* CsSO3F (space group R3m): HSE06 hybrid DFT calculated direct band gap 6.85 eV, density 2.94 g/cc, formation energy ΔE_cp relative to the most competing phases 18 meV/atom
* orthorhombic VLiF3 (space group Fddd, No. 70): r²SCAN+rVV10 calculated direct band gap 2.96 eV
* K4Ra2SnAs4 (space group Cc): HSE06 hybrid DFT calculated direct band gap 1.10 eV, calculated band gap in the presence of spin-orbit coupling 1.02 eV
* CaH(NH2) (space group Pnma): r2SCAN meta-GGA calculated direct band gap 4.23 eV